At the MACE-MPA-0 (machine-learned potential) level, MoCs2Cl4IBr [#107] shows a bulk modulus of 6 GPa.

According to HSE06+D3, Kr (krypton) [#194] has a bulk modulus of 2 GPa. In the lab, Kr (solid, Fm-3m) shows a bulk modulus of 3.34 GPa (4 K, piston-cylinder compression).